Calculated properties

Calculations on monoclinic C9H13NOS2 (P2_1/m) with r2SCAN+rVV10 shifted to the HSE06 gap yield a n_b(589 nm) of 1.65, a n at 589 nm along the indicatrix axis 16° from the crystallographic c axis of 1.84 and a refractive index n at 34° from [100] (λ = 589 nm) of 2.03.
Calculations on tetragonal KBaSbO4 (I4mm) with r2SCAN shifted to the HSE06 gap yield a refractive index for 589 nm light polarised normal to the c axis of 1.88 and a refractive index along the c axis at 589 nm of 1.92.
With r2SCAN shifted to the HSE06 gap, we obtain for orthorhombic Li4Ba2SrP4 (Immm) a n (E ∥ a, λ = 589 nm) of 3.04, a n_b(589 nm) of 3.24 and a refractive index along the c axis at 589 nm of 3.02.
With r2SCAN shifted to the HSE06 gap + spin-orbit coupling, we obtain for rhombohedral RbK2Au3Sb2 (R-3m) a refractive index for 589 nm light polarised normal to the c axis of 4.23 and a refractive index along the c axis at 589 nm of 4.73.
With r2SCAN+rVV10 shifted to the HSE06 gap, we obtain for C18H8Ag3N3O3 (C2/c) a n_b(589 nm) of 1.77, a n at 589 nm along the indicatrix axis 4° from the crystallographic c axis of 2.09 and an index of refraction at 589 nm approximately perpendicular to the bc-plane of 2.39.
Calculations on monoclinic AgInMoO5 (C2/c) with r2SCAN shifted to the HSE06 gap yield a refractive index n at 589 nm for polarisation normal to (100) of 2.05, a refractive index along the c axis at 589 nm of 2.11 and a n_b(589 nm) of 2.16.
With r2SCAN+rVV10 shifted to the HSE06 gap, we obtain for orthorhombic Cs3InBi2 (Ibam) a n (E ∥ a, λ = 589 nm) of 3.25, a n_b(589 nm) of 2.75 and a refractive index along the c axis at 589 nm of 2.85.
In the lab, NH4AlF4 (phase not stated) shows a refractive index of 1.4 (at 589 nm). Calculations on tetragonal NH4AlF4 (P4_2/mbc) with r2SCAN+rVV10 shifted to the HSE06 gap yield a refractive index for 589 nm light polarised normal to the c axis of 1.43 and a refractive index along the c axis at 589 nm of 1.41.
With r2SCAN shifted to the HSE06 gap, we obtain for orthorhombic NaNbO3 (Pna2_1) a n (E ∥ a, λ = 589 nm) of 2.24, a n_b(589 nm) of 2.26 and a refractive index along the c axis at 589 nm of 2.20.
With r2SCAN shifted to the HSE06 gap, we obtain for rhombohedral SrTcF6 (R-3) a refractive index for 589 nm light polarised normal to the c axis of 1.62 and a refractive index along the c axis at 589 nm of 1.68.
With r2SCAN+rVV10 shifted to the HSE06 gap, we obtain for orthorhombic CsCl3 (Pnma) a n (E ∥ a, λ = 589 nm) of 2.14, a n_b(589 nm) of 1.59 and a refractive index along the c axis at 589 nm of 2.13.
With r2SCAN+rVV10 shifted to the HSE06 gap, we obtain for rhombohedral Cs8H5F3 (R-3m) a refractive index for 589 nm light polarised normal to the c axis of 1.68 and a refractive index along the c axis at 589 nm of 1.69.